Simulation summary

We ran r²SCAN on interstitial B in Ti5Si3 (P63/mcm) (most stable site, B next to 6 Ti) and found that its B vibrational energy ħω (lowest of three modes, frozen host lattice) is 66 meV, its ħω_2 of B in the frozen host (ω_1 ≤ ω_2 ≤ ω_3) is 68 meV and its vibrational quantum hν of B in a rigid host (stiffest of three modes) is 68 meV.
When interstitial B in HfC (Fm-3m) (most stable site, B next to 3 C and 1 Hf) is calculated with r²SCAN, the B vibrational energy ħω (lowest of three modes, frozen host lattice) is 81 meV, the ħω_2 of B in the frozen host (ω_1 ≤ ω_2 ≤ ω_3) is 81 meV and the vibrational quantum hν of B in a rigid host (stiffest of three modes) is 94 meV.